Computed values

compound, space group, method, ΔH_mix relative to MgF₂ (P42/mnm) and CdF₂ (P42/mnm) [meV/atom]
MgCd3F8, Immm, PET-MAD-S 1.6 (machine-learned potential), 14.91